DFT results

| crystal | symmetry | system | theory | remark | substitution energy E_sub [eV] |
|---|---|---|---|---|---|
| D03 Fe₃Ga | - | vanadium dopant on a gallium site, 1/8 substitution | r2SCAN+rVV10 | doubtful | -0.47 |
| MgCd5Se2Te4 | P3m1 | As substituting for Te (site 3 of 4), 1 in 12 | r2SCAN+rVV10 | doubtful: it includes the strain energy of another functional's geometry | 1.82 |
| Nb5Si3 | P63/mcm | W substituting for Si, 1 in 12 | r²SCAN | - | 2.96 |
| stannite Cu₂ZnGeS₄ | I4̄2m | oxygen dopant on a sulfur site (O_{S}), 1/16 substitution | MACE-MPA-0 (machine-learned potential) | - | -0.91 |